HSE06 gives a neutral missing In atom (v_In) (next to 1 As and 3 N) in In3Ga3N4As2 [Cm] (36 atoms/cell) an electronic density of states near the Fermi level (within about 0.4 eV) of 0.061 states/eV per atom.

HSE06 predicts that a neutral Mo-on-Se antisite (Mo_Se) (site 4 of 4) in TaNb2MoSe8 [Pmm2] (24 atoms/cell) has an electronic density of states near the Fermi level (within about 0.4 eV) of 0.302 states/eV per atom.